Computed values

[r2SCAN+SOC] rhombohedral samarium oxide fluoride (SmOF) [R-3m, rhombohedral], mobile electrons: Seebeck coefficient at 300 K (doping 1e+18 per cm³) = -652 μV/K, Seebeck coefficient at 300 K (doping 1e+19 per cm³) = -454 μV/K, Seebeck coefficient at 300 K (doping 1e+20 per cm³) = -256 μV/K, Seebeck coefficient at 300 K (doping 1e+21 per cm³) = -72 μV/K
[r2SCAN+SOC] orthorhombic AlVMoO7 (aluminum vanadium molybdenum oxide) [Pnma, orthorhombic], mobile electrons: Seebeck coefficient at 300 K (doping 1e+18 per cm³) = -726 μV/K, Seebeck coefficient at 300 K (doping 1e+19 per cm³) = -527 μV/K, Seebeck coefficient at 300 K (doping 1e+20 per cm³) = -328 μV/K, Seebeck coefficient at 300 K (doping 1e+21 per cm³) = -117 μV/K
[HSE06+SOC] monoclinic potassium hexachlorotellurate(IV), mobile electrons: Seebeck coefficient at 300 K (doping 1e+18 per cm³) = -552 μV/K, Seebeck coefficient at 300 K (doping 1e+19 per cm³) = -357 μV/K, Seebeck coefficient at 300 K (doping 1e+20 per cm³) = -188 μV/K, Seebeck coefficient at 300 K (doping 1e+21 per cm³) = -64 μV/K
[HSE06+SOC] tetragonal BiAl2S4 (bismuth aluminum sulfide) [P4/nnc, tetragonal], mobile electrons: Seebeck coefficient at 300 K (doping 1e+18 per cm³) = -633 μV/K, Seebeck coefficient at 300 K (doping 1e+19 per cm³) = -434 μV/K, Seebeck coefficient at 300 K (doping 1e+20 per cm³) = -235 μV/K, Seebeck coefficient at 300 K (doping 1e+21 per cm³) = -45 μV/K
[r2SCAN+SOC] α-mercury(II) sulfide, mobile holes (h⁺): Seebeck coefficient at 300 K (doping 1e+18 per cm³) = 635 μV/K, Seebeck coefficient at 300 K (doping 1e+19 per cm³) = 437 μV/K, Seebeck coefficient at 300 K (doping 1e+20 per cm³) = 245 μV/K, Seebeck coefficient at 300 K (doping 1e+21 per cm³) = 84 μV/K
[r2SCAN+SOC] tetragonal InAlTe2 (indium aluminum telluride) [I4/mcm, tetragonal], mobile electrons (remark: The undoped crystal's own electrons and holes change the coefficient by 10 μV/K or more up to 10¹⁹ per cm³ at 300 K, up to 10¹⁹ at 600 K and up to 10²⁰ at 900 K, and the second set's often at heavier doping and lower temperature too. Those values, of which some even have their sign reversed, hang on the gap, and on giving electrons and holes the same relaxation time. r2SCAN usually makes a gap too narrow. HSE06 gives these bands a gap of 0.18 eV): Seebeck coefficient at 300 K (doping 1e+18 per cm³) = 31 μV/K, Seebeck coefficient at 300 K (doping 1e+19 per cm³) = -150 μV/K, Seebeck coefficient at 300 K (doping 1e+20 per cm³) = -71 μV/K
[r2SCAN+SOC] trigonal Ge3SiO8 [P3221, trigonal], mobile electrons: Seebeck coefficient at 300 K (doping 1e+18 per cm³) = -395 μV/K, Seebeck coefficient at 300 K (doping 1e+19 per cm³) = -205 μV/K, Seebeck coefficient at 300 K (doping 1e+20 per cm³) = -64 μV/K
[r2SCAN+SOC] rhombohedral HgGa4Sb4Te [R3m, rhombohedral], mobile holes (h⁺) (remark: The undoped crystal's own electrons and holes change the coefficient by 10 μV/K or more up to 10¹⁸ per cm³ at 300 K, up to 10¹⁹ at 600 K and up to 10¹⁹ at 900 K, and the second set's often at heavier doping and lower temperature too. Those values, of which some even have their sign reversed, hang on the gap, and on giving electrons and holes the same relaxation time. r2SCAN usually makes a gap too narrow. HSE06 gives these bands a gap of 0.34 eV): Seebeck coefficient at 300 K (doping 1e+18 per cm³) = 111 μV/K, Seebeck coefficient at 300 K (doping 1e+19 per cm³) = 150 μV/K, Seebeck coefficient at 300 K (doping 1e+20 per cm³) = 60 μV/K
[r2SCAN+SOC] orthorhombic dirubidium monofluorophosphate (Rb2PO3F) [Pnma, orthorhombic], mobile electrons: Seebeck coefficient at 300 K (doping 1e+18 per cm³) = -401 μV/K, Seebeck coefficient at 300 K (doping 1e+19 per cm³) = -210 μV/K, Seebeck coefficient at 300 K (doping 1e+20 per cm³) = -66 μV/K
[r2SCAN+SOC] 2H-stannic sulfide [P-3m1, trigonal], mobile electrons: Seebeck coefficient at 300 K (doping 1e+18 per cm³) = -568 μV/K, Seebeck coefficient at 300 K (doping 1e+19 per cm³) = -371 μV/K, Seebeck coefficient at 300 K (doping 1e+20 per cm³) = -185 μV/K, Seebeck coefficient at 300 K (doping 1e+21 per cm³) = -52 μV/K
[r2SCAN+SOC] AgC6F5 [Cmcm], holes: Seebeck coefficient at 300 K (doping 1e+18 per cm³) = 549 μV/K, Seebeck coefficient at 300 K (doping 1e+19 per cm³) = 352 μV/K, Seebeck coefficient at 300 K (doping 1e+20 per cm³) = 169 μV/K, Seebeck coefficient at 300 K (doping 1e+21 per cm³) = 37 μV/K
[r2SCAN+SOC] maricite-type AgMgVO4, mobile electrons: Seebeck coefficient at 300 K (doping 1e+18 per cm³) = -626 μV/K, Seebeck coefficient at 300 K (doping 1e+19 per cm³) = -430 μV/K, Seebeck coefficient at 300 K (doping 1e+20 per cm³) = -254 μV/K, Seebeck coefficient at 300 K (doping 1e+21 per cm³) = -140 μV/K